First-principles data

## cesium zirconium chloride (110) (Fm-3m) on top of gallium antimonide (110) (F-43m)
r2SCAN+rVV10 results
W_sep: 0.115 J m-2
d_min (film–substrate): 3.61 Å
interface dipole barrier: -0.0383 eV

## NiGa on InP(001)
DFT-r2SCAN results
interfacial energy: 0.796 J m-2